Nb at the Σ11 (113)[1-10] symmetric tilt grain boundary in fcc Cu, substituting for Cu 2.2 Å from the boundary plane, one solute atom per 0.85 nm² | r²SCAN (remark: this method missed its lab check) | segregation energy from a substitutional site in bulk Cu (negative if bound): -0.15 eV
interfacial Sn at coincident Cu(001)/TiN(001), Γ = 1/0.83 atoms/nm², 13:9 interface supercell, twisted by 33.7°, TiN lattice strained 1.5% and 1.5% | r²SCAN (remark: not checked against measurements; an idealized interface, with no sites tried inside the TiN) | segregation energy from a substitutional site in bulk Cu (negative if bound) (most stable site): -0.80 eV